Simulation summary

1. CuBePdS3 (space group P42mc): DFT (r2SCAN) density 4.54 g/cm³, energy above competing phases 43 meV/atom, cohesive energy 4.06 eV/atom, states at Fermi level 0.35 per eV per atom
2. LuOCl (space group R-3m): an optimally tuned hybrid (PBE-based, with a spin-orbit correction) calculated excess of the least direct gap over the band gap, by the optimally tuned hybrid 0.25 eV
3. MnF3 (manganese fluoride) (space group P312), double counting: following, kelvin: 600: PBEsol+DMFT at 600 K, paramagnetic paramagnet's largest lasting local moment along one axis by DMFT 4.9 μB, largest instantaneous local moment along one axis by DMFT 4.89 μB
4. La9P (lanthanum phosphide) (space group P-31m), spin-restricted: DFT (r2SCAN) calculated band gap 0.0 eV
5. LuBi(BO3)2 (space group P21): hybrid DFT (HSE06) calculated band gap 5.2 eV
6. η-MoC (space group P63/mmc): DFT (r2SCAN) bulk modulus 340 GPa
7. UAuSb2 (space group P4/nmm): DFT (r2SCAN) volume 25 Å³ per atom
8. BaSrScNbO6 (space group I-4): hybrid DFT (HSE06) magnetic moment 0.0 μB per atom
9. Hg3CrSe2F6 (space group P-3m1): r²SCAN+rVV10 formation energy -1.7 eV per atom
10. AgTaKr2Cl6 (space group Fm-3m): DFT (r2SCAN) formation energy -1.0 eV per atom
11. NaZrAsS (space group R3m): hybrid DFT (HSE06) volume 22 Å³ per atom
12. Sr2MnRuO6 (space group P4/mcc): a test of r²SCAN's magnetic order (no splitting calculated) mean altermagnetic splitting in HSE06 0.000 eV
13. MgCdBe2Te4 (magnesium cadmium beryllium telluride) (space group I-42m): r²SCAN+rVV10 formation energy -0.6 eV per atom
14. Na6VI8 (sodium vanadium iodide) (space group Fm-3m): r²SCAN+rVV10 (remark: the magnetic order is undecided) largest atomic moment 2.71 μB, magnetisation 0.00 T, lead of parallel spins over the best other order 0.0 meV per magnetic atom
15. La2NiO4 (lanthanum nickel oxide) (space group Cmce): PBE+U magnetic moment 0.0 μB per atom
16. Co6PdPt intermetallic (space group P-6m2): DFT (r2SCAN) density 11.39 g/cm³, energy above competing phases 8 meV/atom, cohesive energy 4.82 eV/atom, states at Fermi level 0.44 per eV per atom
17. UPtAsH (space group P3m1): DFT (r2SCAN) calculated band gap 0.0 eV
18. RbCrSe2 (space group R3m): DFT (r2SCAN) volume 25 Å³ per atom
19. Rb3Ru4P5 (rubidium ruthenium phosphide) (space group Im-3m): r²SCAN+rVV10 volume 23 Å³ per atom
20. LaLuAl2O6 (lanthanum lutetium aluminum oxide) (space group R32): hybrid DFT (HSE06) magnetic moment 0.0 μB per atom
21. BiAlSe3 (bismuth aluminum selenide) (space group Ama2): r²SCAN+rVV10 volume 29 Å³ per atom
22. LuFeBe4 (space group P-6m2): DFT (r2SCAN) volume 12 Å³ per atom
23. ScCoAs (scandium cobalt arsenide) (space group Pnma), spin-restricted: DFT (r2SCAN) density 6.68 g/cm³, cohesive energy 4.76 eV/atom, states at Fermi level 0.87 per eV per atom
24. Bi2TeO6 (space group P21/c): DFT (PBEsol) formation energy -1.2 eV per atom
25. Hf2Ti3Ni2Os3 (space group Cmcm): DFT (r2SCAN) density 12.77 g/cm³, energy above competing phases 133 meV/atom, cohesive energy 6.59 eV/atom, states at Fermi level 0.57 per eV per atom
26. anti-CdI2-type Ti2O (space group P-3m1): r²SCAN+rVV10 volume 12 Å³ per atom
27. LaVGe (lanthanum vanadium germanide) (space group I4/mmm): DFT (r2SCAN) formation energy -0.6 eV per atom
28. FeVO3 (space group R-3): r²SCANh magnetic moment 0.6 μB per atom; vs measured: FeVO3 (phase not stated): saturation moment per atom 0.03 μB (4.2 K, at 11 kG, weak net moment, vibrating coil magnetometer)
29. wolframite-type ScTaO4: hybrid DFT (HSE06) calculated band gap 5.8 eV
30. CsCrS2 (cesium chromium sulfide) (space group R-3m): hybrid DFT (HSE06) calculated least direct gap 2.57 eV
31. CsTlO2 (space group Pbca): DFT (r2SCAN) formation energy -1.1 eV per atom
32. AcBe2SeBr5 (space group P-421m): r²SCAN+rVV10 density 4.92 g/cm³, cohesive energy 3.99 eV/atom